DFT results

Calculations on Ti₆GaGe in P6̄m2 with r2SCAN yield a second-order elastic constant C11 of 166 GPa, a second-order elastic constant C12 of 146 GPa, a second-order elastic constant C13 of 76.0 GPa, a second-order elastic constant C33 of 253 GPa and a second-order elastic constant C44 of 64.9 GPa.